First-principles data

[r2SCAN] reduced-density amorphous InGaZnO4 (ρ = 5.24 g cm⁻³), O atom (bonded to 1 In, 1 Ga and 2 Zn; 3.78 Å from the defect) at interstitial H (charge -1; as a hydroxyl; nearest metals Ga at 2.3 Å, Zn at 2.6 Å, Ga at 2.7 Å, Ga at 3.0 Å and In at 3.6 Å) (remark: not checked against measurements; a learned potential made the glass; metals trap two of the electrons, and in HSE06 such forms are almost never as stable as charge +1; without the cell's charged background, about 0.2 eV higher per unit of positive charge; with the core hole its sign may differ): ΔE_B(O 1s, initial state) with respect to the pristine-film O average = -0.13 eV, ΔE_B(O 1s, initial state) with respect to the same site in the defect-free cell = -0.10 eV